monoclinic Na2MoO2Se2 (C2/c, #15) was studied in DFT (r2SCAN), where its low-frequency dielectric constant equals 8.